r2SCAN meta-GGA gives CaCu2SiSe4 (I-42m) a V_zz at the Ca nucleus of 3.36 ×10²¹ V/m², an EFG asymmetry parameter η at the Ca site of 0.00, a Ca quadrupolar coupling constant C_Q (absolute value) of 3.32 MHz, a highest-frequency Ca NQR line of 0.711 MHz, a V_zz at the Cu nucleus of 2.22 ×10²¹ V/m² and an EFG asymmetry parameter η at the Cu site of 0.00.
r2SCAN meta-GGA gives ReMgLaO6 (P312) a V_zz at the La nucleus of -4.55 ×10²¹ V/m², an EFG asymmetry parameter η at the La site of 0.00, a La quadrupolar coupling constant C_Q (absolute value) of 22.7 MHz, a highest-frequency La NQR line of 4.85 MHz, a V_zz at the Mg nucleus of 0.143 ×10²¹ V/m² and an EFG asymmetry parameter η at the Mg site of 0.00.
r2SCAN meta-GGA gives ZnH2S2O8 (P21/c) a V_zz at the Zn nucleus of 2.23 ×10²¹ V/m², an EFG asymmetry parameter η at the Zn site of 0.34, a Zn quadrupolar coupling constant C_Q (absolute value) of 6.57 MHz, a highest-frequency Zn NQR line of 1.93 MHz, a V_zz at the H nucleus of 3.00 ×10²¹ V/m² and an EFG asymmetry parameter η at the H site of 0.17.
r2SCAN meta-GGA predicts that Nb3PTe3 (P63/m) has a V_zz at the Nb nucleus of -3.61 ×10²¹ V/m², an EFG asymmetry parameter η at the Nb site of 0.36, a Nb quadrupolar coupling constant C_Q (absolute value) of 27.9 MHz, a highest-frequency Nb NQR line of 4.60 MHz, a V_zz at the P nucleus of -0.07 ×10²¹ V/m² and an EFG asymmetry parameter η at the P site of 0.00.
r²SCAN+rVV10 gives Y2SmRb3S6 (C2/m) a V_zz at the Y nucleus of 2.00 ×10²¹ V/m² and an EFG asymmetry parameter η at the Y site of 0.01.
r2SCAN meta-GGA gives BaPd4As2 (Cmmm) a V_zz at the Ba nucleus of -6.73 ×10²¹ V/m², an EFG asymmetry parameter η at the Ba site of 0.22, a Ba quadrupolar coupling constant C_Q (absolute value) of 38.4 MHz, a highest-frequency Ba NQR line of 19.3 MHz, a V_zz at the As nucleus of 10.1 ×10²¹ V/m² and an EFG asymmetry parameter η at the As site of 0.43.
r²SCAN+U gives CoKP3O9 (P-6c2) a V_zz at the K nucleus of 2.68 ×10²¹ V/m², an EFG asymmetry parameter η at the K site of 0.00, a K quadrupolar coupling constant C_Q (absolute value) of 3.90 MHz, a highest-frequency K NQR line of 1.95 MHz, a V_zz at the Co nucleus of 9.26 ×10²¹ V/m² and an EFG asymmetry parameter η at the Co site of 0.00.
r2SCAN meta-GGA gives Rh2Nb (Cmmm) a V_zz at the Nb nucleus of -1.48 ×10²¹ V/m², an EFG asymmetry parameter η at the Nb site of 0.87, a Nb quadrupolar coupling constant C_Q (absolute value) of 11.5 MHz and a highest-frequency Nb NQR line of 1.79 MHz.